According to r²SCAN + spin-orbit coupling, hole transport in Cu₂MgSiSe₄ in Pmn2₁ has a largest ratio of power factor to scattering time at room temperature with a thermopower of at least 100 μV/K in magnitude of 5.7 ×10¹⁰ W/(m K² s).

At the r²SCAN + spin-orbit coupling level, electron carriers in mercury cadmium sulfide Hg₂CdS₃ in Cc (remark: The undoped crystal's own electrons and holes change the coefficient by 10 μV/K or more up to 10¹⁸ per cm³ at 600 K and up to 10¹⁸ at 900 K, and the second set's often at heavier doping and lower temperature too. Those values hang on the gap, and on giving electrons and holes the same relaxation time. r2SCAN usually makes a gap too narrow. HSE06 gives these bands a gap of 0.94 eV) shows a Seebeck coefficient at 900 K and a carrier concentration of 1e+18 cm⁻³ of -146 μV K⁻¹ and a Seebeck coefficient at 900 K and a carrier concentration of 1e+19 cm⁻³ of -137 μV K⁻¹.

According to r²SCAN+rVV10, Ba4TiP4 in P-43n (at 300 K) has a cubic force at classical thermal amplitudes (% of harmonic) of 18, a Γ_4ph as a percentage of Γ_total for heat-carrying phonons of 5 and a 100 × κ_C/(κ_P + κ_C) of 14.

According to r²SCAN, BiGeSbO₆ in P312 (temp. 600 K) has a phonon frequency at which cumulative κ_lat reaches 50% of the total of 72 cm⁻¹ and a phonon frequency at which cumulative κ_lat reaches 90% of the total of 361 cm⁻¹.

At the HSE06 level, LiYbW2O8 in P2/c shows an ε_∞ of 3.93, a real part of the refractive index of 1.98, a linear birefringence of 0.084, a reflectivity below the band gap of 0.109 and an α_e of 16.9 Å³ per formula unit.

At the HSE06 + spin-orbit coupling level, hole transport in chalcopyrite silver aluminium selenide shows a Seebeck coefficient at room temperature and a carrier concentration of 1e+18 cm⁻³ of 537 μV K⁻¹, a Seebeck coefficient at room temperature and a carrier concentration of 1e+19 cm⁻³ of 345 μV K⁻¹, a Seebeck coefficient at room temperature and a carrier concentration of 1e+20 cm⁻³ of 192 μV K⁻¹ and a Seebeck coefficient at room temperature and a carrier concentration of 1e+21 cm⁻³ of 96 μV K⁻¹.

At the r²SCAN + spin-orbit coupling level, FePSe in P21/c (remark: The undoped crystal's own electrons and holes change the coefficient by 10 μV/K or more up to 10¹⁹ per cm³ at 900 K, and the second set's often at heavier doping and lower temperature too. Those values, of which some even have their sign reversed, hang on the gap, and on giving electrons and holes the same relaxation time. r2SCAN usually makes a gap too narrow) shows a ratio of electrical conductivity to relaxation time at 600 K without doping of 0.00025 ×10¹⁸ per Ω m s and a ratio of electrical conductivity to relaxation time at 900 K without doping of 0.018 ×10¹⁸ per Ω m s.

At the r²SCAN level, intermetallic SmMgIn in P6̄2m shows a root-mean-square displacement of Sm along one axis at 0 K of 0.037 Å, a root-mean-square displacement of Mg along one axis at 0 K of 0.061 Å and a root-mean-square displacement of In along one axis at 0 K of 0.040 Å.